First-principles data

According to r2SCAN, with HSE06's ε∞, orthorhombic Dy3CoO6 [Cmc21] has a highest phonon frequency at Γ with the non-analytical term correction of 705 1/cm.
According to r2SCAN+U, with HSE06's ε∞, CaNdMnTiO6 [Pc] has a highest phonon frequency at Γ with the non-analytical term correction of 772 1/cm.
At the r2SCAN+U, with HSE06's ε∞ level, rhombohedral NiGe(BO3)2 [R-3] shows a highest phonon frequency at Γ with the non-analytical term correction of 1425 1/cm.